Calculated properties

At the DFT (PBEsol) level, GaAl2SbP2 in P3m1 shows an elastic tensor component C44 of 33.17 GPa, a Poisson's ratio (Voigt–Reuss–Hill average) of 0.274, an empirically estimated Vickers hardness of 5.568 GPa, a polycrystalline P-wave velocity of 5.667 km/s, a polycrystalline transverse sound velocity of 3.162 km/s and a Debye temperature derived from elastic moduli of 368.2 K.